First-principles data

formula, space group, method, result
rhombohedral Sc3Cu2Zn7, R-3m, DFT-r2SCAN, mean Bader charge (Sc) 1.51 e; mean Bader charge (Cu) -0.45 e; mean Bader charge (Zn) -0.52 e
orthorhombic LaIr2AlB, Cmcm, DFT-r2SCAN, mean Bader charge (La) 1.64 e; mean Bader charge (Ir) -1.84 e; mean Bader charge (Al) 1.93 e; mean Bader charge (B) 0.12 e
KBr4, P-1, r²SCAN+rVV10, mean Bader charge (K) 0.86 e; mean Bader charge (Br) -0.21 e
monoclinic AgNb13O33, C2, DFT-r2SCAN, mean Bader charge (Ag) 0.73 e; mean Bader charge (Nb) 2.88 e; mean Bader charge (O) -1.16 e
NiCuZn2, Pmmn, DFT-r2SCAN, mean Bader charge (Ni) -0.27 e; mean Bader charge (Cu) -0.12 e; mean Bader charge (Zn) 0.19 e
monoclinic GaZr2Te4, P2/m, r²SCAN+rVV10, mean Bader charge (Ga) 0.46 e; mean Bader charge (Zr) 1.70 e; mean Bader charge (Te) -0.96 e
monoclinic Ti2Pd3Cu4, C2/m, DFT-r2SCAN, mean Bader charge (Ti) 1.51 e; mean Bader charge (Pd) -0.75 e; mean Bader charge (Cu) -0.19 e
trigonal Sr3Cu2Cd2As4, P-3m1, DFT-r2SCAN, mean Bader charge (Sr) 1.43 e; mean Bader charge (Cu) -0.11 e; mean Bader charge (Cd) 0.49 e; mean Bader charge (As) -1.27 e
rhombohedral Rb2Hf3OF12, R-3m, DFT-r2SCAN, mean Bader charge (Rb) 0.93 e; mean Bader charge (Hf) 2.90 e; mean Bader charge (O) -1.30 e; mean Bader charge (F) -0.77 e
orthorhombic Sc(TeO3)F, Pnna, DFT-r2SCAN, mean Bader charge (Sc) 2.20 e; mean Bader charge (Te) 2.42 e; mean Bader charge (O) -1.28 e; mean Bader charge (F) -0.79 e
monoclinic Fe2Ge3O8, C2/m, r²SCAN+U, mean Bader charge (Fe) 1.50 e; mean Bader charge (Ge) 2.51 e; mean Bader charge (O) -1.32 e
Ti2IrCu, P4/mmm, DFT-r2SCAN, mean Bader charge (Ti) 1.43 e; mean Bader charge (Ir) -2.03 e; mean Bader charge (Cu) -0.84 e
marcasite-type OsSb2, -, DFT-r2SCAN, mean Bader charge (Os) -0.57 e; mean Bader charge (Sb) 0.29 e
tetragonal Cs5HI4, I4, r²SCAN+rVV10, mean Bader charge (Cs) 0.81 e; mean Bader charge (H) -0.78 e; mean Bader charge (I) -0.81 e
triclinic MgTi4O8, P1, r²SCAN+U, mean Bader charge (Mg) 1.74 e; mean Bader charge (Ti) 2.21 e; mean Bader charge (O) -1.32 e
tetragonal FrGdSe4, P4/nbm, r²SCAN+rVV10, mean Bader charge (Fr) 0.80 e; mean Bader charge (Gd) 1.83 e; mean Bader charge (Se) -0.66 e
hexagonal TlMo3Se3, P63/m, r²SCAN+rVV10, mean Bader charge (Tl) 0.61 e; mean Bader charge (Mo) 0.64 e; mean Bader charge (Se) -0.85 e
triclinic Al19CrO30, P1, r²SCAN+U, mean Bader charge (Al) 2.59 e; mean Bader charge (Cr) 1.86 e; mean Bader charge (O) -1.70 e
monoclinic BaSr17, C2/m, DFT-r2SCAN, mean Bader charge (Ba) 0.36 e
orthorhombic Ca4AuN2, Cmcm, DFT-r2SCAN, mean Bader charge (Ca) 1.37 e; mean Bader charge (Au) -1.47 e; mean Bader charge (N) -2.01 e
orthorhombic Ca2Pt3Si5, Ibam, DFT-r2SCAN, mean Bader charge (Ca) 1.41 e; mean Bader charge (Pt) -1.78 e; mean Bader charge (Si) 0.50 e
monoclinic Ca2LaCo4Ga2, C2/m, DFT-r2SCAN, mean Bader charge (Ca) 1.29 e; mean Bader charge (La) 1.31 e; mean Bader charge (Co) -0.69 e; mean Bader charge (Ga) -0.56 e
orthorhombic Ta3SiTe6, Pnma, r²SCAN+rVV10, mean Bader charge (Ta) 1.20 e; mean Bader charge (Si) -0.08 e; mean Bader charge (Te) -0.59 e
tetragonal V3Pd2, I4/mmm, DFT-r2SCAN, mean Bader charge (V) 0.44 e; mean Bader charge (Pd) -0.65 e